Computed values

Calculations on CoNiCu₂ (P4mm, tetragonal) (-3.6% (001) biaxial strain, out-of-plane dimension fixed) with LDA yield an average nearest-neighbour interatomic distance of 2.354 Å, a shortest Cu–X distance (X in the first shell) of 2.359 Å and a longest Cu bond length in the first coordination shell of 2.450 Å.